Computed values

Within r2SCAN + SOC, conduction electrons in SrCa(O2)2 (C2/m, #12) is found to have a S at carrier concentration 1e+18 cm⁻³ and T = 900 K of -744 μV/K, a S at carrier concentration 1e+19 cm⁻³ and T = 900 K of -546 μV/K, a S at carrier concentration 1e+20 cm⁻³ and T = 900 K of -347 μV/K and a S at carrier concentration 1e+21 cm⁻³ and T = 900 K of -153 μV/K.
Within HSE06 + SOC, holes in the valence band of Ag2CdSnSe3S (Cm, #8) is found to have a S at carrier concentration 1e+18 cm⁻³ and T = 900 K of 506 μV/K, a S at carrier concentration 1e+19 cm⁻³ and T = 900 K of 490 μV/K, a S at carrier concentration 1e+20 cm⁻³ and T = 900 K of 304 μV/K and a S at carrier concentration 1e+21 cm⁻³ and T = 900 K of 151 μV/K.
Electrons in SrCuAs (P63/mmc) was studied in HSE06 + SOC, where its S at carrier concentration 1e+18 cm⁻³ and T = 900 K equals 105 μV/K, its S at carrier concentration 1e+19 cm⁻³ and T = 900 K equals -218 μV/K, its S at carrier concentration 1e+20 cm⁻³ and T = 900 K equals -331 μV/K and its S at carrier concentration 1e+21 cm⁻³ and T = 900 K equals -158 μV/K.
Within r2SCAN + SOC, holes in CsNdS2 (R-3m) is found to have a S at carrier concentration 1e+18 cm⁻³ and T = 900 K of 786 μV/K, a S at carrier concentration 1e+19 cm⁻³ and T = 900 K of 588 μV/K, a S at carrier concentration 1e+20 cm⁻³ and T = 900 K of 393 μV/K and a S at carrier concentration 1e+21 cm⁻³ and T = 900 K of 216 μV/K.
Holes in the valence band of Sr2LaTaO6 (P21/c, #14) was studied in r2SCAN + SOC (remark: The holes are so heavy that they may hop rather than move in bands, which the calculation assumes), where its S at carrier concentration 1e+18 cm⁻³ and T = 900 K equals 857 μV/K, its S at carrier concentration 1e+19 cm⁻³ and T = 900 K equals 659 μV/K, its S at carrier concentration 1e+20 cm⁻³ and T = 900 K equals 460 μV/K and its S at carrier concentration 1e+21 cm⁻³ and T = 900 K equals 262 μV/K.
Holes in the valence band of Rb3VO(CO3)(O2)2 (Cm, #8) was studied in HSE06 + SOC (remark: The holes are so heavy that they may hop rather than move in bands, which the calculation assumes), where its S at carrier concentration 1e+18 cm⁻³ and T = 900 K equals 801 μV/K, its S at carrier concentration 1e+19 cm⁻³ and T = 900 K equals 603 μV/K, its S at carrier concentration 1e+20 cm⁻³ and T = 900 K equals 404 μV/K and its S at carrier concentration 1e+21 cm⁻³ and T = 900 K equals 200 μV/K.
Within r2SCAN + SOC, holes in the valence band of SrSnTa2O7 (I-4m2, #119) (remark: The undoped crystal's own electrons and holes change the coefficient by 10 μV/K or more up to 10¹⁸ per cm³ at 600 K and up to 10¹⁹ at 900 K, and the second set's often at heavier doping and lower temperature too. Those values, of which some even have their sign reversed, hang on the gap, and on giving electrons and holes the same relaxation time. r2SCAN usually makes a gap too narrow. HSE06 gives these bands a gap of 1.33 eV) is found to have a S at carrier concentration 1e+18 cm⁻³ and T = 900 K of -74 μV/K, a S at carrier concentration 1e+19 cm⁻³ and T = 900 K of 385 μV/K, a S at carrier concentration 1e+20 cm⁻³ and T = 900 K of 244 μV/K and a S at carrier concentration 1e+21 cm⁻³ and T = 900 K of 64 μV/K.
Conduction electrons in AgTaS3 (Cmcm, #63) was studied in HSE06 + SOC, where its S at carrier concentration 1e+18 cm⁻³ and T = 900 K equals 2 μV/K, its S at carrier concentration 1e+19 cm⁻³ and T = 900 K equals -240 μV/K, its S at carrier concentration 1e+20 cm⁻³ and T = 900 K equals -181 μV/K and its S at carrier concentration 1e+21 cm⁻³ and T = 900 K equals -76 μV/K.